PBEsol on r2SCAN geometries gives a vacancy on the Si sublattice at the (110)-plane stacking fault in MoSi₂ (I4/mmm) (with a shift of 1/4[1-11]) (remark: not checked against measurements) a ΔE_seg (site adjacent to the fault plane, nearest position, negative = segregation favored) of -0.625 eV. RPBE on r2SCAN geometries predicts that Mg on Al's site at the top of the slip by 1/6[11-2] on (111) in Al (Fm-3m) (remark: not checked against measurements) has a ΔE_seg (site adjacent to the fault plane, nearest position, negative = segregation favored) of -0.033 eV.